Relaxed structures from a DFT study of Ni(acac)2 adsorbed on Al/Ni-terminated NiAl(110) precovered with 1.2 acac per nm²

They can include metastable forms and reference structures, such as a clean host or a free molecule. Learned potentials proposed many of the starting structures, and made any amorphous part.

A slab (Al56C20H28Ni57O8), relaxed in rev-vdW-DF2 with the first 56 atoms held:
169
Lattice="14.112 0 0 -4.704 11.6418 0 0 0 27.5" pbc="T T F"
Ni 0 0 6
Ni 7.056 0 6
Al 4.704 0.832 6
Al 11.76 0.832 6
Ni 2.352 1.663 6
Ni 9.408 1.663 6
Al 0 2.495 6
Al 7.056 2.495 6
Ni 4.704 3.326 6
Ni 11.76 3.326 6
Al 2.352 4.158 6
Al 9.408 4.158 6
Ni 0 4.989 6
Ni 7.056 4.989 6
Al -2.352 5.821 6
Al 4.704 5.821 6
Ni 2.352 6.652 6
Ni 9.408 6.652 6
Al 0 7.484 6
Al 7.056 7.484 6
Ni -2.352 8.316 6
Ni 4.704 8.316 6
Al 2.352 9.147 6
Al 9.408 9.147 6
Ni 0 9.979 6
Ni 7.056 9.979 6
Al -2.352 10.81 6
Al 4.704 10.81 6
Ni 3.528 0 8.037
Ni 10.584 0 8.037
Al 1.176 0.832 8.037
Al 8.232 0.832 8.037
Ni 5.88 1.663 8.037
Ni 12.936 1.663 8.037
Al 3.528 2.495 8.037
Al 10.584 2.495 8.037
Ni 1.176 3.326 8.037
Ni 8.232 3.326 8.037
Al -1.176 4.158 8.037
Al 5.88 4.158 8.037
Ni 3.528 4.989 8.037
Ni 10.584 4.989 8.037
Al 1.176 5.821 8.037
Al 8.232 5.821 8.037
Ni -1.176 6.652 8.037
Ni 5.88 6.652 8.037
Al 3.528 7.484 8.037
Al 10.584 7.484 8.037
Ni 1.176 8.316 8.037
Ni 8.232 8.316 8.037
Al -1.176 9.147 8.037
Al 5.88 9.147 8.037
Ni -3.528 9.979 8.037
Ni 3.528 9.979 8.037
Al 1.176 10.81 8.037
Al 8.232 10.81 8.037
Ni 7.038 0.019 10.027
Al 11.755 0.821 10.032
Al 4.688 0.858 10.049
Al -0.018 2.509 10.035
Al 7.059 2.51 10.018
Ni 4.679 3.331 10.047
Ni 11.712 3.314 10.047
Al 9.378 4.145 10.009
Al 2.343 4.165 10.043
Ni 0.017 5.035 10.04
Ni 7.057 4.98 9.999
Al 4.692 5.809 10.014
Al 7.077 7.491 10.035
Al -2.351 10.803 9.987
Ni 0.012 0.012 10.063
Ni 2.323 1.674 10.116
Ni 9.418 1.678 10.076
Al -2.319 5.83 10.086
Ni 2.357 6.694 10.091
Ni 9.451 6.665 10.129
Al 0.024 7.522 10.118
Ni -2.389 8.28 10.123
Ni 4.697 8.311 10.092
Al 9.376 9.143 10.087
Al 2.353 9.154 10.104
Ni 0.054 10.007 10.106
Ni 7.02 9.961 10.08
Al 4.681 10.813 10.074
Ni 3.421 0.044 11.882
Ni 12.905 1.671 11.932
Ni 5.863 1.783 11.913
Ni 1.16 3.311 11.934
Ni 10.529 4.896 11.866
Ni 5.93 6.567 11.851
Ni -3.488 10.036 11.902
Ni 10.59 0.053 11.962
Ni 8.204 3.322 11.978
Ni 3.541 4.956 11.95
Ni 8.085 8.366 12.037
Ni 3.326 10.232 12.023
Al -1.169 4.124 12.089
Al 8.209 5.764 12.119
Ni -1.047 6.627 12.054
Al -1.176 9.221 12.077
Al 8.198 0.929 12.155
Al 5.87 4.181 12.197
Al 1.23 5.771 12.183
Al 3.621 7.371 12.199
Ni 1.27 8.323 12.187
Al 5.784 9.164 12.23
Al 8.195 10.842 12.151
Al 3.516 2.518 12.433
Al 10.62 7.508 12.368
Al 1.065 11.054 12.351
Al 1.1 0.851 12.489
Al 10.596 2.51 12.459
O 4.499 8.469 13.511
O 9.218 7.636 13.595
O -2.329 6.927 13.77
C 3.472 9.477 13.833
Ni 9.217 4.662 13.979
C 2.214 8.71 14.106
O 0.843 10.668 14.135
O 3.31 2.25 14.24
O 0.989 0.663 14.325
O 10.373 2.911 14.301
C 1.007 9.377 14.403
C 8.959 6.643 14.54
H 6.826 6.978 14.591
H 2.356 7.759 14.643
H 11.614 0.58 14.819
H -1.367 4.529 14.823
C 11.426 6.194 14.816
H 4.901 10.808 14.77
H 5.781 1.565 14.947
H -1.037 8.988 15.003
C 3.943 10.32 15.003
C 3.688 1.511 15.223
C 10.1 6.099 15.246
H -3.878 9.794 15.215
H 3.204 11.104 15.228
C 1.612 0.117 15.313
H 12.634 1.919 15.31
C 7.68 6.926 15.285
C -0.007 8.785 15.334
H 0.139 7.706 15.446
C 10.526 2.3 15.458
O 8.054 3.978 15.531
C -1.618 5.391 15.476
C 11.704 1.386 15.57
H -0.687 5.96 15.595
C 2.88 0.501 15.768
C 5.056 1.776 15.757
H 7.776 7.914 15.772
H 4.072 9.683 15.9
H 5.161 2.847 15.989
H 7.472 6.159 16.038
C -3.81 10.61 15.96
H 9.928 5.647 16.225
H 9.267 10.9 16.197
H 0.123 9.266 16.321
H -1.949 4.997 16.446
C 9.649 2.48 16.509
C 8.444 3.251 16.483
H 11.785 0.951 16.574
H 5.298 1.164 16.634
H -1.416 11.591 16.613
H -3.307 10.241 16.862
H 9.866 1.937 17.429
H 6.69 3.82 17.597
C 7.589 3.21 17.733
H 7.301 2.177 17.98
H 8.165 3.597 18.589
